Computed values

According to TPSS, NbW3S4Se4 [Pm] (remark: doubtful) has an electronic DOS in a window of about ±0.4 eV centered on the Fermi energy of 0.249 states/eV per atom. At the DFT-PBE level, Sr3HfTi2O9 [P-3m1] shows a calculated density of 5.861 g/cm³, an average nearest-neighbor distance of 2.139 Å, an a-axis lattice constant of 5.662 Å, a unit-cell parameter c of 6.951 Å and a mean Sr–neighbor distance (12 nearest neighbors) of 2.834 Å. According to SevenNet-0 (machine-learned potential), Hf4TaNb3Re4 [P2/m] has a formation energy per atom of -0.20 eV per atom. At the PBE+D3(BJ) level, a Cl-for-Se substitution (site 2 of 2) in InGa3Se2S2 [P3m1] (1 in 8) shows an a-axis lattice constant of 3.752 Å, a unit-cell parameter c of 15.85 Å, a mean distance between the dopant and its 3 nearest neighbours of 2.594 Å and a volume change per atom of -0.121 %. At the DFT-PBEsol level, an ultrathin sheet of Sn3MgO4 shows a mh* (harmonic average over directions) of 8.552 m₀. According to HSE06@PBE, a neutral vacancy on the O sublattice (next to 3 Sn) in Sn3SiO8 [Cmmm] (24-atom cell) has a calculated widest gap in the density of states around EF of 2.348 eV and a calculated energy gap between occupied and unoccupied states of 2.348 eV. According to DFT-r2SCAN, a neutral S vacancy in tetragonal ZrOS [P4/nmm] (24-atom cell) has a calculated widest gap in the density of states around EF of 1.488 eV and a calculated energy gap between occupied and unoccupied states of 0.021 eV. At the DFT-PBE level, the (110) surface of zinc-blende SnC [F-43m] (3.6 Å film, hydrogen-capped) shows a surface formation energy with respect to the bulk and H2 molecules of -0.257 J/m2. At the DFT (LDA) level, the (11-20) face of hexagonal close-packed rhodium metal (8.2 Å film) shows an electronic DOS in a window of about ±0.2 eV centered on the Fermi energy of 1.650 states/eV per atom. According to r²SCAN+D3(BJ)-ATM+SOC, a neutral Te-on-Mo antisite defect in TaMoS3Te [P3m1] (24-atom cell) has an electronic DOS in a window of about ±0.4 eV centered on the Fermi energy of 0.448 states/eV per atom. At the DFT (LDA) level, the (11-20) face of Tl2VCS [P-6m2] (6.9 Å film) (remark: doubtful) shows an electronic DOS in a window of about ±0.2 eV centered on the Fermi energy of 0.503 states/eV per atom and a spin polarization P close to the Fermi level of 47.10 %. At the DFT (LDA) level, TaMoN2 [P-3m1] shows an electronic DOS in a window of about ±0.4 eV centered on the Fermi energy of 0.367 states/eV per atom. At the DFT-HSE06 level, the (0 1 0) face of Sc2TiSiO7 [Cm] (13.0 Å film) shows a calculated energy band gap of 5.58 eV. According to r²SCAN+D4, a sheet of InGa3Se4 [P21/m] (3 layers) has a calculated Eg^dir of 1.610 eV. At the PBEsol+U level, PbGeTi2O6 [I4mm] shows a conduction-band effective mass of 0.38 m₀. At the DFT-PBEsol level, the (0 1 0) face of TaNb3Ru4 [Cmmm] (17.8 Å film) shows an electronic DOS in a window of about ±0.2 eV centered on the Fermi energy of 0.846 states/eV per atom. At the SevenNet-0+D3(BJ) (machine-learned potential) level, an ultrathin sheet of ZrNCl (zirconium nitride chloride) [R-3m] (1 layer) shows a cleaving energy of 0.28 J/m2. At the DFT-PBE level, Ti substituting for Nb (site 4 of 4) in Nb6AsP5 [C2] (8.33% Ti) shows a calculated energy gap between occupied and unoccupied states of 0.000 eV. According to rVV10, a sheet of 3R-MoS2 [R3m] (4 layers) has an average nearest-neighbor distance of 2.435 Å, an out-of-plane distance between the outermost atoms of 21.66 Å and an average layer-to-layer distance of 6.170 Å. According to DFT-r2SCAN, TaTiSe4 [P-6m2] has an electronic DOS in a window of about ±0.4 eV centered on the Fermi energy of 0.545 states/eV per atom. At the DFT-PBEsol level, the (0 1 0) face of Zn2NCl [Pna21] (10.9 Å film) shows an average nearest-neighbor distance of 1.974 Å, a geometric slab thickness excluding atomic radii of 9.554 Å and a separation of the closest pair of atoms of 1.810 Å. At the PET-OMAD-S (machine-learned potential) level, the (0 1 0) face of GaAl3As3Sb [Cm] (10.2 Å film) shows a surface energy per unit area of 0.68 J/m2. According to r²SCAN+rVV10, the (110) surface of Heusler MnCo2Si [Fm-3m] (7.9 Å film) has a work function Φ of 4.70 eV. According to DFT-PBEsol, Mg2Zn3O5 [Cm] has an a-axis lattice constant of 10.67 Å, a length of lattice vector b of 3.238 Å, a unit-cell parameter c of 7.896 Å, a calculated density of 4.550 g/cm³, an average nearest-neighbor distance of 1.969 Å and a conventional unit cell angle β of 119.7 deg. According to DFT-r2SCAN, Fe5Co4Ni [P4/mmm] has a calculated energy band gap of 0.00 eV. At the DFT-PBEsol level, a neutral vacancy on the O sublattice (next to 3 Al) in InAl3O6 [Cm] (30-atom cell) shows a mean outward displacement of first-shell atoms from the defect site of -0.077 Å and a max. displacement of host atoms of 0.150 Å. At the DFT-PBE level, the (001) surface of Th2S3-type Ti2O3 [Pnma] (16.4 Å film) shows an average nearest-neighbor distance of 2.016 Å, a geometric slab thickness excluding atomic radii of 15.54 Å and a separation of the closest pair of atoms of 1.849 Å. At the PBE+D4 level, an ultrathin sheet of BiSb3Se2Te4 [Cm] (1 layer) shows an electron affinity χ of 4.29 eV. According to DFT-r2SCAN, a neutral Sb vacancy in K2SbNbO6 [Pmm2] (40-atom cell) (remark: doubtful) has a total magnetic moment per cell of 5 μ_B. At the DFT-PBE level, the (11-20) face of WC-type tantalum arsenide (10.1 Å film) (remark: doubtful) shows an electronic DOS in a window of about ±0.2 eV centered on the Fermi energy of 0.340 states/eV per atom. At the DFT-HSE06 level, the (11-20) face of Pb3S2Se [P-3m1] (4.2 Å film) shows an IP of 5.23 eV. At the PW91 level, the (0 0 1) face of B1 zinc(II) oxide (8.5 Å film) (remark: doubtful: it includes the strain energy of another functional's geometry) shows a surface energy per unit area of 0.51 J/m2.